Calculated properties

## the reaction Al(N(CH3)2)(dmap)* → Al(dmap)* + N(CH3)2* on Al-terminated NiAl(100), dmap: 1-dimethylamino-2-propoxide
rev-vdW-DF2 results
remark: this method missed its lab check
activation barrier relative to the adsorbed reactant: 0.75 eV

## the reaction SiCl2OH* → SiClOH* + Cl* on Si-terminated Mo5Si3(110)
r²SCAN+rVV10//rev-vdW-DF2 results
remark: the same calculation in rev-vdW-DF2 missed its lab check
activation barrier relative to the adsorbed reactant: 0.58 eV

## WCl5(a) → WCl4(a) + Cl(a) on Si-terminated t-WSi2(112) predosed to a coverage of 5.6 I atoms/nm², 1.24 nm² cell
optB88-vdW//rev-vdW-DF2 results
remark: the same calculation in rev-vdW-DF2 missed its lab check on clean surfaces' barriers; the surface itself rearranges; the layer rearranges into a higher form than its reference, and a lower one may exist; the layer has a lower arrangement that the search missed; may include a further rebuilding of the surface
activation barrier relative to the adsorbed reactant: 0.26 eV

## Si2Cl6* → SiCl2SiCl3* + Cl* on Ni/Si-terminated NiSi(111) with 1.9 Cp/nm² preadsorbed, 1.54 nm² cell
rev-vdW-DF2 results
remark: this method missed its lab check on clean surfaces' barriers
activation barrier relative to the adsorbed reactant: 0.49 eV
TS energy vs. gas-phase reactant: -0.19 eV

## Pt(CH3)2(CO)2* ⟶ Pt(CH2)(CH3)(CO)2* + H* on a 5.7 nm⁻² Cl-precovered, Si-terminated PtSi(011) surface (b < a < c), 1.58 nm² cell
optB88-vdW//rev-vdW-DF2 results
remark: the same calculation in rev-vdW-DF2 missed its lab check on clean surfaces' barriers; the surface itself rearranges
activation barrier relative to the adsorbed reactant: 1.66 eV
TS energy vs. gas-phase reactant: 1.12 eV

## SiCl4* → SiCl3* + Cl* on the Ni-terminated (100) surface of δ-Ni2Si (b < a < c setting) with 2.9 PF3/nm² preadsorbed, 1.05 nm² cell
RPBE//rev-vdW-DF2 results
remark: the layer rearranges into a higher form than its reference, and a lower one may exist; the saddle is mainly another motion than the bond's breaking; the reactant is unbound in this method, so this means little
activation barrier relative to the adsorbed reactant: 0.87 eV

## the reaction Rh(acac)(CO)2* → Rh(CH3C(O)CHC(CH2)O)(CO)2* + H* on Rh(211) precovered with 7.9 NH per nm², 1.78 nm² cell, acac: acetylacetonate
RPBE//rev-vdW-DF2 results
activation barrier relative to the adsorbed reactant: 2.08 eV
TS energy vs. gas-phase reactant: 2.09 eV

## MoO2I2(ads) → MoO2I(ads) + I(ads) on Mo(321) at a Si precoverage of 5.4 nm⁻², 1.11 nm² cell
RPBE//rev-vdW-DF2 results
remark: it may split as it lands
activation barrier relative to the adsorbed reactant: 0.31 eV

## surface Rh(CH2CHCH2)(CO)2 splitting into Rh(CO)2 and CH2CHCH2, all adsorbed, on Al/Rh-terminated RhAl(110) precovered with 4.0 C2H5 per nm², 1.01 nm² cell
RPBE//rev-vdW-DF2 results
remark: the layer rearranges into a higher form than its reference, and a lower one may exist; DFT didn't follow the whole path; the reactant is unbound in this method, so this means little
activation barrier relative to the adsorbed reactant: 1.54 eV

## bond scission in Co(CO)3(NO)* to give Co(CO)2(NO)* and CO* on the CoAl(110) slab terminated by Al and Co and precovered with cobalt at 17.6 atoms/nm², 0.91 nm² cell
rev-vdW-DF2 results
remark: this method missed its lab check on clean surfaces' barriers; it may split as it lands; only an estimate, as no saddle converged; further bonds break past the saddle
activation barrier relative to the adsorbed reactant: 0.29 eV

## CH2CNCH* → CH2CN* + CH* on Co/Si-terminated CoSi2(110)
r²SCAN+rVV10//rev-vdW-DF2 results
remark: the same calculation in rev-vdW-DF2 missed its lab check
activation barrier relative to the adsorbed reactant: 1.26 eV

## the reaction Ru(cymene)(tmm)* → Ru(cymene)* + tmm* on Ru(0001) precovered with 10.1 H per nm², 1.59 nm² cell, cymene: p-cymene, tmm: trimethylenemethane
rev-vdW-DF2 results
remark: this method missed its lab check on clean surfaces' barriers; the search may have missed a lower arrangement of the layer; the path may rise further; only an estimate, as no saddle converged
activation barrier relative to the adsorbed reactant: 0.18 eV